Computed values

DFT (r2SCAN) predicts that AlB5V2 [R-3m] has a magnetic moment of 0.0 μB/atom. r2SCAN+rVV10 gives BaCeN2 [P6_3/mmc] a magnetic moment of 0.0 μB/atom. DFT (r2SCAN) gives HfO8PoSi2 [C2/m] a magnetic moment of 0.0 μB/atom. DFT (r2SCAN) gives Al2O2Te [Cmmm] a magnetic moment of 0.0 μB/atom. r2SCAN+rVV10 gives AuSnY [P6_3mc] a magnetic moment of 0.0 μB/atom. DFT (r2SCAN) gives Sr(SCN)2 [C2/c] a magnetic moment of 0.0 μB/atom. DFT (r2SCAN) gives Al6LaSr [P4/nmm] (remark: the magnetic order is undecided) a magnetic moment of 0.0 μB/atom. r2SCAN+rVV10 predicts that O7SnTa2 [I-4m2] has a magnetic moment of 0.0 μB/atom. DFT (r2SCAN) predicts that B4NpOs [Cmmm] has a magnetic moment of 0.0 μB/atom. PBE0 predicts that HfO8Te3 [Ia-3] has a magnetic moment of 0.0 μB/atom. DFT (r2SCAN) predicts that Ca2IrGaC6 [Pmmm] has a magnetic moment of 0.0 μB/atom. r2SCAN+rVV10 predicts that Heusler Au2InSc has a magnetic moment of 0.0 μB/atom. DFT (r2SCAN) gives RbCdAs [P63/mmc] a magnetic moment of 0.0 μB/atom. DFT (r2SCAN) predicts that PdHg2 [P-3m1] has a magnetic moment of 0.0 μB/atom. DFT-PBE predicts that OsPa [Pm-3m] has a magnetic moment of 0.0 μB/atom. DFT-PBEsol gives Cu2P2Y [P-3m1] a magnetic moment of 0.0 μB/atom. DFT (r2SCAN) gives As2O6Sr [P-31m] a magnetic moment of 0.0 μB/atom. DFT (r2SCAN) predicts that ScNi3 [P63/mmc] has a magnetic moment of 0.1 μB/atom. DFT (r2SCAN) gives ScAl6 [Cmmm] a magnetic moment of 0.0 μB/atom. DFT (r2SCAN) predicts that spinel Co2MgO4 has a magnetic moment of 0.0 μB/atom. DFT (r2SCAN) gives FMg3SbSnSr [P4/nmm] a magnetic moment of 0.0 μB/atom. DFT-PBEsol predicts that InLu3Se6 [R-3] has a magnetic moment of 0.0 μB/atom. DFT (r2SCAN) gives AuTe2Y [P3m1] a magnetic moment of 0.0 μB/atom. DFT-PBE gives OSc [Fm-3m] a magnetic moment of 0.0 μB/atom.